{"compound": "YGeTaO₆", "space_group": "P312", "method": "r2SCAN", "ΔEf [eV per atom]": -2.9}
{"compound": "Zn3BeS4", "space_group": "P-43m", "method": "r2SCAN", "ΔEf [eV per atom]": -1.0}
{"compound": "Cu₄Ga₅Al", "space_group": "P3̄m1", "method": "r2SCAN", "ΔEf [eV per atom]": -0.1}
{"compound": "BeMo3O7", "space_group": "P63", "method": "r²SCANh", "ΔEf [eV per atom]": -2.2}
{"compound": "BaAu2SiS4", "space_group": "I222", "method": "r2SCAN", "ΔEf [eV per atom]": -1.0}
{"compound": "Hf3C2N", "space_group": "Immm", "method": "r2SCAN", "ΔEf [eV per atom]": -1.4}
{"compound": "VGe2", "space_group": "P6222", "method": "r2SCAN", "ΔEf [eV per atom]": -0.1}
{"compound": "Sc₃AlB", "space_group": "Pm3̄m", "method": "r2SCAN", "ΔEf [eV per atom]": -0.3}
{"compound": "SrAgHfTaO6", "space_group": "P21", "method": "r2SCAN", "ΔEf [eV per atom]": -3.0}
{"compound": "Ca4CrTiV2O12", "space_group": "P-1", "method": "r²SCAN+U", "ΔEf [eV per atom]": -3.0}
{"compound": "K4Pd2TeSe2S", "space_group": "Pmm2", "method": "vdW-DF3-opt2", "ΔEf [eV per atom]": -0.9}
{"compound": "α-silver gallium oxide", "method": "r2SCAN", "ΔEf [eV per atom]": -1.4}
{"compound": "Sc₂ZnB₆", "space_group": "R3̄m", "method": "r2SCAN", "ΔEf [eV per atom]": -0.5}
{"compound": "Rb₅AlO₄", "space_group": "P2₁/c", "method": "r2SCAN", "ΔEf [eV per atom]": -1.8}
{"compound": "Mo₂C (dimolybdenum carbide)", "space_group": "Pn3̄m", "method": "r2SCAN", "ΔEf [eV per atom]": 1.0, "expt.": "Mo2C (phase not stated): formation enthalpy = -11 kcal/mol (298 K, combustion calorimetry)"}
{"compound": "PrAu₃Tl₂", "space_group": "P6₃/mmc", "method": "PBEsol", "ΔEf [eV per atom]": -0.4}